DFT results

Calculations on a C_N-C_N pair in β-silicon nitride (charge -1, spin 1/2, on the N site with 3 Si at a mean 1.73 Å and the N site with 3 Si at a mean 1.73 Å, about C3h symmetry, nucleus: Si with 4 N at 1.70 to 1.74 Å, 4.3 Å from the atom with the most spin, mean of 3 alike) with DD-PBE0 on HSE06 geometries (remark: this charge is never the stable one) yield a net spin on the atom (in its Voronoi cell) of -0.001 electrons.
With DD-RSH-CAM, we obtain for the B_C defect in beta-silicon carbide (remark: a lower state may be missing; a further charge may be stable; this method missed its lab check) a highest stable charge of 1 e and a lowest stable charge of -1 e.
With RPBE//rev-vdW-DF2, we obtain for the dissociation of adsorbed CCHCHCHCCHO into adsorbed CCCHCHCCHO and H on Mo(111) (remark: not checked against measurements) a reaction energy (each species adsorbed separately) of -0.57 eV.
Calculations on an In atom (with a share of the trapped electrons; neighbours O at 2.11, 2.16, 2.24, 2.25 and 2.28 Å; nearest metal In at 2.91 Å; 2.39 Å from the defect) at an O vacancy holding one H (charge -1; as H on metal; the missing O was bonded to 3 In and 1 Ga; nearest metals In at 2.0 Å, Ga at 2.1 Å, In at 2.2 Å, In at 2.4 Å and Ga at 3.2 Å) in non-crystalline In-Ga oxide of metal composition In:Ga = 1:1 with r²SCAN (remark: a learned potential made the glass; it may ionize in a larger cell; metals trap two of the electrons, and in HSE06 such forms are almost never as stable as charge +1) yield a gain of s electrons in the atom's sphere (relative to the same atom without the defect) of 0.07.
Calculations on the isolated neutral Al–Tc diatomic system (lowest electronic state found, interaction energy divided by the bare nuclear Coulomb repulsion) with scalar-relativistic r2SCAN (remark: not checked against measurements; r2SCAN's free Tc atom has a configuration that isn't the lowest in CCSD(T)) yield a screening function (1.5 Å apart) of 0.00178, a screening function (1.6 Å apart) of 0.00104, a screening function (1.8 Å apart) of 9.58e-05, a screening function (2 Å apart) of -0.000404 and a screening function (2.2 Å apart) of -0.000630.
Calculations on AlCpI adsorbed on Al/Sc-terminated Al3Sc(111) with RPBE//rev-vdW-DF2 (remark: the same calculation in rev-vdW-DF2 missed its lab check) yield a formation energy (against Al(s), CH4(g), HI(g) and H2(g)) of 4.92 eV.
With ωB97X-D3(BJ), we obtain for the transition state of the gas-phase abstraction RhCl3 + SiCl3 → RhCl2 + SiCl4 (doublet path) a magnitude of the imaginary frequency of 176 cm-1, a Rh-Si distance (additional bond between the two reactants) of 2.97 Å, a Rh-Si Mayer bond order (additional bond between the two reactants) of 0.17, a Rh-Cl distance (additional bond between the two reactants) of 2.74 Å, a Rh-Cl Mayer bond order (additional bond between the two reactants) of 0.27 and a total Hirshfeld charge on the first reactant's atoms of -0.08 e.
Calculations on interstitial H in amorphous InGaZnO4 of low density (4.75 g/cm³) (mean over sites) with HISS (remark: a learned potential made the glass; not checked against measurements) yield a lowest single-hop barrier (charge +1, the proton moves to another O) of 0.85 eV.